Computed values

RPBE at r2SCAN's lattice predicts that a Be$_\text{Al}$ center in w-aluminum nitride (charge 0, C3v symmetry, atom: the defect's Be, with 3 N as neighbours) has an Einstein frequency along the stiffest axis (all other atoms fixed) of 638 cm⁻¹.